DFT results

Calculations on MoMnRb2N4 (space group C2) with DFT (r2SCAN) yield a plasma frequency of 1.01 eV, a rms Fermi velocity of 2.42 ×10⁵ m/s, a resistivity times mean free path of 126 ×10⁻¹⁶ Ω m², a lowest plasma frequency of 0.69 eV, a highest plasma frequency of 1.17 eV and a resistivity times mean free path along best axis of 96.1 ×10⁻¹⁶ Ω m².